Computed values

MgNi4S6 (R-3), -1.5% uniaxial strain along [0001] | r2SCAN | cell parameter a: 5.900 Å | lattice constant c: 15.95 Å | theoretical density: 4.677 g/cm^3 | average nearest-neighbour interatomic distance: 2.310 Å | shortest bond length from S to its first coordination sphere: 2.288 Å | longest S bond length in the first coordination shell: 2.474 Å
GeC (P63/mmc), external pressure of 1 GPa | r²SCAN+D3(BJ) | cell parameter a: 3.207 Å | lattice constant c: 7.040 Å | theoretical density: 4.483 g/cm^3 | average nearest-neighbour interatomic distance: 1.851 Å | shortest bond length from Ge to its first coordination sphere: 1.851 Å | longest Ge bond length in the first coordination shell: 1.851 Å
Zn2GeSiN4 (P21) | LDA | cell parameter a: 5.307 Å | lattice constant b: 5.065 Å | lattice constant c: 6.271 Å | theoretical density: 5.664 g/cm^3 | average nearest-neighbour interatomic distance: 1.830 Å | conventional unit cell angle β: 90.26 °
WMo (Amm2), uniaxial strain ∥ [010]: +1.5% | PBEsol | cell parameter a: 4.427 Å | lattice constant b: 3.189 Å | lattice constant c: 13.28 Å | theoretical density: 14.87 g/cm^3 | average nearest-neighbour interatomic distance: 2.724 Å | shortest bond length from W to its first coordination sphere: 2.722 Å